We ran r²SCAN+rVV10 on NO adsorbed on hydroxylated monoclinic HfO2(001), with 7.6 bridging OH per nm² (coverage 0.95 per nm², intact) and found that its deformation energy of the surface is 0.06 eV, its deformation energy of the adsorbate is 0.00 eV, its interaction energy of the deformed adsorbate and surface is -0.57 eV, its nonlocal dispersion term of the adsorption energy is -0.15 eV, its zero-point energy change on adsorption is 0.05 eV and its highest harmonic wavenumber of the adsorbate is 1915 cm-1.
When C₂H₆ adsorbed at the bare (110) facet of In₀.₅Ga₀.₅As (associative (non-dissociative) adsorption at 0.69 nm⁻²) is calculated with r²SCAN+rVV10 (remark: the alloy is an ordered stand-in), the deformation energy of the surface is 0.00 eV, the deformation energy of the adsorbate is 0.01 eV, the interaction energy of the deformed adsorbate and surface is -0.31 eV and the nonlocal dispersion term of the adsorption energy is -0.17 eV.
When TaCl5 adsorbed on Ge(100)-(2×1), with one OH and one H on each dimer, and every OH on the same side of the row (coverage 0.78 per nm², intact) is calculated with r²SCAN+rVV10 (remark: a bond of the surface opens), the deformation energy of the surface is 2.40 eV, the deformation energy of the adsorbate is 1.53 eV, the interaction energy of the deformed adsorbate and surface is -5.89 eV, the nonlocal dispersion term of the adsorption energy is -0.52 eV, the zero-point energy change on adsorption is 0.01 eV and the highest harmonic wavenumber of the adsorbate is 392 cm-1.
We ran r²SCAN+rVV10 on iPrOH adsorbed on Si(111), with one Cl on each top Si atom (associative (non-dissociative) adsorption at 0.87 nm⁻²) and found that its deformation energy of the surface is 0.00 eV, its deformation energy of the adsorbate is 0.00 eV, its interaction energy of the deformed adsorbate and surface is -0.27 eV and its nonlocal dispersion term of the adsorption energy is -0.18 eV.
When atomic nitrogen on the bare IrO₂(110) surface (surface coverage 0.83 /nm²) is calculated with r²SCAN+rVV10 (remark: the thin slab distorts; at best metastable, as a reacted form is lower in r2SCAN+rVV10; a bond of the surface opens), the deformation energy of the surface is 2.13 eV, the interaction energy of the deformed adsorbate and surface is -5.70 eV, the nonlocal dispersion term of the adsorption energy is -0.08 eV, the zero-point energy change on adsorption is 0.13 eV and the highest harmonic wavenumber of the adsorbate is 1334 cm-1.
When SiH₂Cl₂ on F/H-terminated GaN(101̄0) (one F atop every surface Ga, one H atop every surface N) (associative (non-dissociative) adsorption at 1.01 nm⁻²) is calculated with r²SCAN+rVV10 (remark: at best metastable, as a reacted form is lower in r2SCAN+rVV10), the deformation energy of the surface is 0.01 eV, the deformation energy of the adsorbate is 0.01 eV, the interaction energy of the deformed adsorbate and surface is -0.56 eV, the nonlocal dispersion term of the adsorption energy is -0.29 eV, the zero-point energy change on adsorption is 0.02 eV and the highest harmonic wavenumber of the adsorbate is 2310 cm-1.
We ran r²SCAN+rVV10 on CO on Co(0001)-(1×1)-H with H in fcc hollow sites (associative (non-dissociative) adsorption at 1.19 nm⁻²) and found that its deformation energy of the surface is 0.87 eV, its deformation energy of the adsorbate is 0.12 eV, its interaction energy of the deformed adsorbate and surface is -1.63 eV, its nonlocal dispersion term of the adsorption energy is -0.19 eV, its zero-point energy change on adsorption is 0.05 eV and its highest harmonic wavenumber of the adsorbate is 1846 cm-1.
When MoO₂Cl₂/zb-ZnS(110) (clean) (associative (non-dissociative) adsorption at 0.82 nm⁻²) is calculated with r²SCAN+rVV10, the deformation energy of the surface is 0.38 eV, the deformation energy of the adsorbate is 0.81 eV, the interaction energy of the deformed adsorbate and surface is -2.39 eV, the nonlocal dispersion term of the adsorption energy is -0.38 eV, the zero-point energy change on adsorption is 0.02 eV and the highest harmonic wavenumber of the adsorbate is 944 cm-1.
When N₂H₄ over fluorinated rutile SnO₂(110) bearing F at 4.7 nm⁻² in terminal and 4.7 nm⁻² in bridging sites (associative (non-dissociative) adsorption at 0.78 nm⁻²) is calculated with r²SCAN+rVV10, the deformation energy of the surface is 1.22 eV, the deformation energy of the adsorbate is 0.21 eV, the interaction energy of the deformed adsorbate and surface is -2.99 eV, the nonlocal dispersion term of the adsorption energy is -0.25 eV, the zero-point energy change on adsorption is 0.13 eV and the highest harmonic wavenumber of the adsorbate is 3544 cm-1.
When α-cristobalite SiO₂(101) with 4.9 Cl per nm² and adsorbed HBr (associative (non-dissociative) adsorption at 0.61 nm⁻²) is calculated with r²SCAN+rVV10, the deformation energy of the surface is 0.02 eV, the deformation energy of the adsorbate is 0.00 eV, the interaction energy of the deformed adsorbate and surface is -0.20 eV, the nonlocal dispersion term of the adsorption energy is -0.14 eV, the zero-point energy change on adsorption is 0.03 eV and the highest harmonic wavenumber of the adsorbate is 2617 cm-1.
We ran r²SCAN+rVV10 on Ti(OiPr)4 adsorbed on a free monolayer of WS2 (associative (non-dissociative) adsorption at 0.72 nm⁻²) and found that its deformation energy of the surface is 0.00 eV, its deformation energy of the adsorbate is 0.07 eV, its interaction energy of the deformed adsorbate and surface is -1.03 eV and its nonlocal dispersion term of the adsorption energy is -0.80 eV.
When acetic acid adsorbed on bare amorphous Al2O3 (associative (non-dissociative) adsorption at 0.90 nm⁻²) is calculated with r²SCAN+rVV10 (remark: one small patch, and a learned potential made the glass; at best metastable, as a reacted form is lower in r2SCAN+rVV10), the deformation energy of the surface is 0.52 eV, the deformation energy of the adsorbate is 0.39 eV, the interaction energy of the deformed adsorbate and surface is -2.86 eV and the nonlocal dispersion term of the adsorption energy is -0.26 eV.
When SiMe3(NMe2) adsorbed on fluorinated hexagonal La2O3(0001), with 15.0 F per nm² (associative (non-dissociative) adsorption at 0.83 nm⁻²) is calculated with r²SCAN+rVV10 (remark: one of several forms of this termination; the surface is metastable, as it has a lower form), the deformation energy of the surface is 0.14 eV, the deformation energy of the adsorbate is 0.19 eV, the interaction energy of the deformed adsorbate and surface is -1.52 eV and the nonlocal dispersion term of the adsorption energy is -0.48 eV.